Simulation summary

When In6Al2P6SbAs in Cm is calculated with DFT-LDA, the computed E_g is 0.4 eV.
We ran DFT (PBE) on the (010) surface of Nb2AsP in Imm2 (3.4 Å film) (remark: doubtful: the gap is so narrow that the bands may be crossed or inverted) and found that its computed E_g is 0.1 eV.
When Sr4H4BrCl3 in I4mm is calculated with HSE06@PBE, the computed E_g is 5.2 eV.
When the (11-20) face of HgSnCO in R3m (14.5 Å film) is calculated with r2SCANh, the computed E_g is 0.8 eV.